DFT results

Na2SO3 (P-3), element: S, hole: whole
functional: r²SCAN
first peak position above the first inflection point: 0.5 eV

B2F2O3Sr (P31m), element: B, hole: whole
functional: r²SCAN
first peak position above the first inflection point: 0.4 eV

lithium nitrate (LiNO3) (R-3c)
functional: r²SCAN
first peak position above the first inflection point: 0.4 eV

CuH4NO3S (R-3), element: O, hole: whole
functional: r²SCAN
first peak position above the first inflection point: 1.8 eV

ammonium bromide phase IV, element: N, hole: whole
functional: r²SCAN
first peak position above the first inflection point: 0.5 eV